Computed values

tetragonal AlZnPdRh in P4mm, on the lattice of RhPdZnGa / PBEsol / resistivity ρ at 300 K: 8 μΩ-cm
hexagonal CaLaSi4 in P6/mmm / PBEsol / resistivity ρ at 300 K: 32 μΩ-cm
orthorhombic PtAuRuTi in Pmmm, on the lattice of TiRuIrPt / r2SCAN / resistivity ρ at 300 K: 24 μΩ-cm
tetragonal ZrHf3N4 in P4/mmm / r2SCAN / resistivity ρ at 300 K: 17 μΩ-cm
tetragonal Al2MgHf in P4/mmm / r2SCAN / resistivity ρ at 300 K: 7 μΩ-cm
rhombohedral NbTaCN in R3m / r2SCAN / resistivity ρ at 300 K: 30 μΩ-cm
CaPdPtGa2 in I-4m2 / PBEsol / resistivity ρ at 300 K: 19 μΩ-cm
cubic ReO3 in Pm-3m / r2SCAN / resistivity ρ at 300 K: 6 μΩ-cm; vs experiment: resistivity 10 μΩ cm (300 K)